Simulation summary

formula & theory & log₁₀ of the hole density in cm⁻³ & chemical potential excess over saturation [eV] \\
\hline
SiC (polytype 4H, dopant Al, dopant concentration 10^17.8/cm³, growth temp. 1500 °C, anion share 1) & HSE06 defect energies in mass action & 16.91 & -0.997 \\